ωB97X-D3(BJ) predicts that gaseous MoOBr2 (name: dibromooxomolybdenum) has an E_ZPE of 0.129 eV.
RPBE on r2SCAN geometries gives a W_Zr center in cubic zirconium(III) nitride [Fm-3m] (remark: not checked against measurements) a dissolution energy of W with elemental bulk W and Zr as reference states of 3.77 eV.
r2SCAN+rVV10//rev-vdW-DF2 predicts that H–I bond scission in HI* to give H* and I* on Si-terminated tetragonal MoSi2(112) in the presence of 14.5 preadsorbed O per nm² (surface cell area 1.24 nm²) (remark: the same calculation in rev-vdW-DF2 missed its lab check on clean surfaces' barriers; the layer has a lower arrangement that the search missed; the surface itself rearranges; may include a further rebuilding of the surface; any barrier to entering the layer is left out) has a TS energy vs. gas-phase reactant of -0.58 eV.
ωB97M-V/SMD//B3LYP-D4 gives the aqueous oxidation of the Si-H bond of SiH(SiH3)2-H (a cluster model of silicon) by H2O2 with HCl (extra explicit H2O: 3, etchant: 1 M and preassociated, oxidation: single-step) (remark: this method missed its lab check) a ΔEel(separated reactants → reactant complex) of -15.9 kJ mol⁻¹ and an electronic energy of the exit-channel complex relative to the separated-reactant asymptote of -456.6 kJ mol⁻¹.
r2SCAN+rVV10 gives a free-standing (110) film of 8 cation layers cut from polar orthorhombic (Pca21) Hf0.5Zr0.5O2 (polar axis c, Hf and Zr in alternate planes, in-plane lattice relaxed, with areas as cut, bare) (remark: this method missed its lab check) a surface relaxation of the metal-layer spacing d_1,2 compared with the bulk crystal (first layer outermost, mean of both surfaces) of -18.5 %, a surface relaxation of the metal-layer spacing d_2,3 compared with the bulk crystal (first layer outermost, mean of both surfaces) of 8.2 %, a surface relaxation of the metal-layer spacing d_3,4 compared with the bulk crystal (first layer outermost, mean of both surfaces) of -6.3 % and a surface relaxation of the metal-layer spacing d_4,5 compared with the bulk crystal (first layer outermost, mean of both surfaces) of 3.4 %.
HSE06 ΔSCF on r2SCAN geometries predicts that O_i-Sn_In in monoclinic indium gallium zinc oxide [P2/m] (Ga and Zn ordered in rows, charge +1, on the In site with 6 O at 2.15 to 2.21 Å and the O site with 1 Ga at 1.94 Å and 3 In at 2.21 to 2.23 Å, atom: O with 1 O at 1.45 Å, 1 Sn at 2.06 Å and 1 In at 2.14 Å, bonded to the defect's own O) (remark: such values missed their lab check) has an oxygen 1s core-electron binding energy minus its value at the same site in the defect-free lattice of 2.51 eV and a ΔEB(O 1s) relative to the perfect-crystal O site average of 2.41 eV.
PW6B95-D3(BJ)//ωB97X-D3(BJ) predicts that an intermediate of the gas-phase ligand exchange WH2Cp2 + AlH3 → WH3Cp + AlH2Cp (singlet state, old and new bonds both present) (remark: not checked against measurements; strong spin-orbit coupling is left out) has a H − H(separated reactants) at 298 K of -10.8 kJ mol⁻¹.
r2SCAN+rVV10 gives a single Pt adatom on 1 ML pseudomorphic Pt/Ru(0001) (remark: this method missed its lab check on metal adatoms; the added element's arrangement is assumed) an Ead, free-atom reference (negative for exothermic adsorption) of -4.214 eV.
HSE06-D3(BJ)//r2SCAN+rVV10 predicts that the reaction Al(CH3)3(g) → Al(CH3)2* + CH3* (dissociative adsorption) at two neighbouring top atoms (bare Si and bare Si) on otherwise H-covered 4H-SiC(0001) (0.98 nm² cell) (remark: not checked against measurements; its electronic state is in doubt) has a pre-reaction adsorption energy, negative when bound of -0.65 eV and a ΔE_rxn from the separated reactants to the product of -3.71 eV.
r2SCAN on r2SCAN+rVV10 geometries predicts that a t-ZrO2 (110) slab in vacuum (P42/nmc, 8 cation layers) (3.6 x 3.6 x 5.2 Å reference cell for hkl, uncovered surfaces) (remark: not checked against measurements) has an energy of the uncleaved crystal above the bulk monoclinic phase (space group P21/c) of 79.8 meV per cation.
transition-state theory on rev-vdW-DF2//r2SCAN+rVV10 predicts that pentanenitrile adsorbed on amorphous SiO2 with 4.1 OH per nm² (1.45 nm² cell, gas at 10 Pa) (remark: not checked against measurements; one patch of a glass that a learned potential made; the slab has a lower form) has a log₁₀ of the equilibrium fractional surface coverage of the undissociated molecule at 250 °C, reactions excluded of -3.3.
r2SCAN+rVV10 gives H2O2/rutile SnO2(110), hydroxylated (terminal OH: 4.7 nm⁻², bridging OH: 4.7 nm⁻²) (molecular adsorbate, areal density 0.78 nm⁻²) an E_def(surface) of 0.12 eV, a molecular deformation energy on adsorption of 0.03 eV, an adsorbate-surface interaction energy E_int at the adsorbed geometry of -0.81 eV, a nonlocal dispersion component of E_ads of -0.15 eV, a zero-point vibrational energy difference upon adsorption of 0.07 eV and a highest harmonic wavenumber of the adsorbate of 3664 cm-1.
LDA on r2SCAN geometries predicts that slip by 1/6[11-2] on the (111) plane in cubic gold [Fm-3m] (3% tensile strain normal to the plane, including the work done against the constant normal stress) (remark: not checked against measurements) has an unstable stacking-fault energy, relaxed only along the normal of 53.8 mJ/m² and a GSFE at full slip (normal relaxation only) of 14.4 mJ/m².
DFT-r2SCAN predicts that a V_N in an a-SiO2 stack with TaN(001) electrodes on both sides and 4.0 excess O/nm² (at interface 1, in the electrode monolayer next to the oxide, with 5 Ta–defect bonds, 8.0×10¹³ cm⁻²) (remark: one site in one model) has a shortest distance between Ta atoms across the vacancy of 2.87 Å.
DFT-HSE06 predicts that B on S's site in free-standing monolayer 2H-MoS2 (remark: such sites, shapes and spins missed their lab check) has a total spin magnetisation (q = +1) of 0.0 Bohr magnetons, a d(B–Mo) to the nearest neighbour at q = +1 of 2.04 Å, a Bader partial charge on the B atom, cell charge +1 of -0.26 e, a total spin magnetisation (q = 0) of 1 Bohr magnetons, a d(B–Mo) to the nearest neighbour at q = 0 of 2.06 Å and a Bader partial charge on the B atom, cell charge 0 of -0.27 e.
transition-state theory on r2SCAN+rVV10 predicts that the reaction BuSH → SBu* + H* (by S-H scission; BuSH = butanethiol) on clean Pt(111) surface (cell footprint 1.07 nm², gas pressure set to 10 Pa) (remark: this method missed its lab check on sticking probabilities; its electronic state is in doubt) has an Arrhenius activation energy of the reaction from the adsorbed state at 250 °C of 0.10 eV, a log₁₀ of the Arrhenius prefactor for the surface reaction starting from the adsorbed state, in s⁻¹, at 250 °C of 12.7, a log10 k_fwd (k_fwd in s⁻¹, adsorbed reactant) at 250 °C of 11.7, a log10 of the reverse rate constant in s⁻¹ at 250 °C of 4.8 and a log10 of the reaction probability per surface collision at 250 °C of 0.0.
scalar-relativistic CCSD(T) gives an isolated pair of neutral Ba and Re atoms (lowest electronic state found, classical scattering by the repulsive part of the potential, by centre-of-mass energy) (remark: not checked against measurements) a transport cross section at 100 eV of 5.72 Å² and a transport cross section at 300 eV of 3.80 Å².
r2SCAN+rVV10 gives monoclinic (P21/c) HfO2 with Si on 6.25% of cation sites, the dopants filling adjacent cation planes in turn, normal to the polar phase's b axis (Hf30Si2O64 cell at its equilibrium lattice parameters) a monoclinic angle of 99.2 degrees and an average volume per cation of 34.04 Å^3.
DD-r2SCAN gives an In_Hf center in m-hafnium(IV) oxide (net magnetization 1 μB (q = 0), 0 μB (q = -1)) (remark: the same atoms are lower as another defect; such values missed their lab check) a 1D effective phonon energy ħΩ, charge 0, 0/-1 CCD of 28 meV, a lattice relaxation energy in charge state -1, starting from the relaxed structure of charge state 0 of 1.50 eV, a HR factor, q = -1, starting at the q = 0 geometry of 43, a 1D effective phonon energy ħΩ, charge -1, 0/-1 CCD of 31 meV and a PL FWHM (0 K, electron capture, initial charge 0) of 0.60 eV.
ωB97X-D3(BJ) predicts that gaseous MoCpMe2⁻ (triplet, anion of: (cyclopentadienyl)dimethylmolybdenum) (remark: a ground state's spin is unsure) has a Hirshfeld spin population ρ_spin of each coordinated methyl group of 0.07.
PBE0-D3(BJ) on r2SCAN+rVV10 geometries predicts that one CO molecule in organosilicate glass (SiCOH) with CH3/Si = 2/3 (Si27C18O45H54 model) (energetically preferred site in one glass model, centered 2.99 Å from the nearest atom of the unperturbed network, closest approach C–H at 2.83 Å) (remark: not checked against measurements; the glass is a bond-switching model) has an E_sol (vs. free gas, < 0 if bound) of -0.31 eV.
dielectric-dependent r2SCAN hybrid on r2SCAN geometries gives Sn dopant at an Ge lattice site, 1/2⟨110⟩{001} Lomer edge dislocation, in cubic germanium [Fd-3m] (Burgers vector 1/2⟨110⟩, line along ⟨110⟩, glide plane (001), core structure: 5/7 ring, one defect per 16.1 Å of line) (remark: the same calculation in r2SCAN missed its lab check in Si; an electronic state is unsure; the crystal between the cell's cores is strongly sheared) a defect–dislocation interaction energy at defect charge q = 0, with attraction counted as positive of 0.69 eV.
r2SCAN+rVV10//rev-vdW-DF2 gives the reaction cyclo[C(CC)CCHCHCHCH]* → cyclo[CCCHCHCHCH]* + C2* on Mo(111) (remark: not checked against measurements) a reaction energy with each species adsorbed separately of -0.55 eV.
PBE0-D3(BJ)//ωB97X-D3(BJ) predicts that gaseous BBr (name: boron monobromide) (remark: not checked against measurements) has an EA_ad of 0.37 eV and a vertical detachment energy of the anion of 0.65 eV.